LuGaO3 (space group R-3) | DFT (r2SCAN) | calculated band-gap energy 4.5 eV
Bi2SeS2 (space group R-3m) | hybrid DFT (HSE06) | calculated band-gap energy 1.5 eV